With r2SCAN+U and HSE06, we obtain for MnIn2TiO6 in R3 a wavenumber ν̃ of the most intense IR line of 422 cm-1, an absolute infrared intensity of the most intense band of 2467 km/mol, a sum of infrared (IR) band intensities of 9928 km/mol and a largest ω_LO among the polar modes of 691 cm-1.
Calculations on ZnVO(SeO3)2 in P21/c with r2SCAN+U and HSE06 yield a wavenumber ν̃ of the most intense IR line of 620 cm-1, an absolute infrared intensity of the most intense band of 1542 km/mol, a sum of infrared (IR) band intensities of 7470 km/mol and a largest ω_LO among the polar modes of 1016 cm-1.
Calculations on Co2As2O5 in P-1, #2 with r2SCAN+U and HSE06 yield a wavenumber ν̃ of the most intense IR line of 558 cm-1, an absolute infrared intensity of the most intense band of 897 km/mol, a sum of infrared (IR) band intensities of 5395 km/mol and a largest ω_LO among the polar modes of 818 cm-1.
Calculations on Ba6Mn5O16 in Cmce, #64 with r2SCAN+U and HSE06 yield a wavenumber ν̃ of the most intense IR line of 385 cm-1, an absolute infrared intensity of the most intense band of 2927 km/mol, a sum of infrared (IR) band intensities of 22883 km/mol and a largest ω_LO among the polar modes of 752 cm-1.